DFT-PBEsol run on Na2InGaTe4 in #121 finished: atomic volume = 35.6 Å³ per atom
MACE-MPA-0 (machine-learned potential) run on PbNbNO2 in #123, P = 12 GPa finished: atomic volume = 13.2 Å³ per atom